Computed values

monoclinic ScTa<sub>2</sub>C<sub>2</sub> (scandium tantalum carbide) (C2/c, #15) by r²SCAN → imaginary dielectric function ε<sub>2</sub> (interband only) at 0.5 eV 54, imaginary dielectric function ε<sub>2</sub> (interband only) at 0.75 eV 53, imaginary dielectric function ε<sub>2</sub> (interband only) at 1 eV 33, imaginary dielectric function ε<sub>2</sub> (interband only) at 1.25 eV 23, imaginary dielectric function ε<sub>2</sub> (interband only) at 1.5 eV 20, imaginary dielectric function ε<sub>2</sub> (interband only) at 2 eV 16
Ti8Ga4C3N (P-3m1) by r²SCAN → average Bader charge of Ti 1.50 e, average Bader charge of Ga -0.97 e, average Bader charge of C -2.07 e, average Bader charge of N -1.93 e